{"compound": "hcp Ni", "method": "AM05", "density of states within about 0.4 eV of the Fermi energy [states/eV per atom]": 1.680, "spin polarization ratio near the Fermi energy [%]": -67.61, "largest on-site spin moment [μ_B]": 0.597, "measured": "Ni (fcc, Fm-3m): ordered moment 0.6 μB (for Ni, 0 K, neutron diffraction)"}
{"compound": "Ga2CuPtY", "space_group": "P4/nmm, #129", "method": "r2SCAN+D3(BJ)-ATM+SOC", "density of states within about 0.4 eV of the Fermi energy [states/eV per atom]": 0.480}
{"compound": "FeTa3", "space_group": "Pm-3n, #223", "method": "rSCAN", "density of states within about 0.4 eV of the Fermi energy [states/eV per atom]": 0.697}
{"compound": "WTi3Si8", "space_group": "C222, #21", "system": "In incorporated on the Si sublattice (next to 9 Si, 4 Ti and 1 W), 1 in 16", "method": "GGA-PBEsol", "density of states within about 0.4 eV of the Fermi energy [states/eV per atom]": 0.327}
{"compound": "NbAsTe", "space_group": "C2/m, #12", "method": "GGA-PBEsol", "density of states within about 0.4 eV of the Fermi energy [states/eV per atom]": 0.650}
{"compound": "SnGa3Zn4La2", "space_group": "C222, #21", "system": "Zr incorporated on the La sublattice, 1 in 6", "method": "GGA-PBEsol", "density of states within about 0.4 eV of the Fermi energy [states/eV per atom]": 0.279}
{"compound": "Ni4Ti3", "space_group": "R-3, #148", "system": "Zr incorporated on the Ni sublattice (8-fold site), 6.25% Zr", "method": "SOGGA11", "density of states within about 0.4 eV of the Fermi energy [states/eV per atom]": 1.065}
{"compound": "Ni4ScLa", "space_group": "F-43m, #216", "system": "neutral La vacancy, 24-atom cell", "method": "HSE06", "density of states within about 0.4 eV of the Fermi energy [states/eV per atom]": 0.566}
{"compound": "Ni2VTe3", "space_group": "P21/m, #11", "method": "SOGGA", "density of states within about 0.4 eV of the Fermi energy [states/eV per atom]": 0.651}
{"compound": "HfCrAuSi2", "space_group": "I-4m2", "method": "SOGGA", "density of states within about 0.4 eV of the Fermi energy [states/eV per atom]": 0.707, "spin polarization ratio near the Fermi energy [%]": -27.31, "largest on-site spin moment [μ_B]": 2.059}
{"compound": "FeWV2", "space_group": "Fm-3m, #225", "system": "neutral W antisite on the Fe site, 32-atom cell", "method": "BEEF-vdW", "remark": "doubtful: the average over energy may be far from the value at the Fermi level itself, and can even change the other way", "density of states within about 0.4 eV of the Fermi energy [states/eV per atom]": 0.777}
{"compound": "Ga4NiCa", "space_group": "Pmma, #51", "system": "neutral Ga vacancy (next to 2 Ca, 8 Ga and 2 Ni), 24-atom cell", "method": "r²SCAN", "density of states within about 0.4 eV of the Fermi energy [states/eV per atom]": 0.245}
{"compound": "Nb3Si2", "space_group": "P4/mbm", "system": "Au substituting for Si, 1 in 12", "method": "r²SCAN", "density of states within about 0.4 eV of the Fermi energy [states/eV per atom]": 0.478}
{"compound": "ZrSc4O", "space_group": "P-1, #2", "system": "neutral interstitial He, 36-atom cell", "method": "HSE06", "density of states within about 0.4 eV of the Fermi energy [states/eV per atom]": 0.721}
{"compound": "Pd5YMgP2", "space_group": "P4/mmm, #123", "method": "HSE06", "density of states within about 0.4 eV of the Fermi energy [states/eV per atom]": 0.182}
{"compound": "Hf6BGe2", "space_group": "P31m", "method": "HSE06", "density of states within about 0.4 eV of the Fermi energy [states/eV per atom]": 0.411}
{"compound": "SrFe2P4", "space_group": "I4/mmm", "system": "As substituting for P, 1 in 16", "method": "HSE12s", "remark": "doubtful: the cells may differ in a second way, such as a distortion that only some of them made, so their differences needn't come from the stated change", "density of states within about 0.4 eV of the Fermi energy [states/eV per atom]": 0.215}
{"compound": "ZrAg5", "space_group": "P4/mmm", "system": "Cd substituting for Ag (site 3 of 3), 1 in 20", "method": "HSE06", "density of states within about 0.4 eV of the Fermi energy [states/eV per atom]": 0.450}
{"compound": "ScRhGaAl4", "space_group": "P4/mmm", "system": "neutral Ga interstitial, 28-atom cell", "method": "r²SCAN", "remark": "doubtful: a label or description may not fit the structure that was computed", "density of states within about 0.4 eV of the Fermi energy [states/eV per atom]": 0.337}
{"compound": "PtRuBaO6", "space_group": "P312, #149", "system": "neutral interstitial Cu, 27-atom cell", "method": "GGA-PBEsol", "density of states within about 0.4 eV of the Fermi energy [states/eV per atom]": 0.429, "spin polarization ratio near the Fermi energy [%]": 7.65, "total spin moment per cell [μ_B]": 5.007, "largest on-site spin moment [μ_B]": 1.167}
{"compound": "Al2Zr8C3N3", "space_group": "P-3m1, #164", "system": "neutral N vacancy (site 1 of 2), 48-atom cell", "method": "HSE06", "density of states within about 0.4 eV of the Fermi energy [states/eV per atom]": 0.271}
{"compound": "Ni6Pt3Co5", "space_group": "P3m1, #156", "method": "LDA", "density of states within about 0.4 eV of the Fermi energy [states/eV per atom]": 1.327, "spin polarization ratio near the Fermi energy [%]": -60.22, "largest on-site spin moment [μ_B]": 1.795}
{"compound": "NbMoSi", "space_group": "Pnma", "method": "mBEEF", "density of states within about 0.4 eV of the Fermi energy [states/eV per atom]": 0.651}
{"compound": "Al2La3Mg", "space_group": "P-3m1, #164", "method": "PBEsol+D3(BJ)", "density of states within about 0.4 eV of the Fermi energy [states/eV per atom]": 0.790}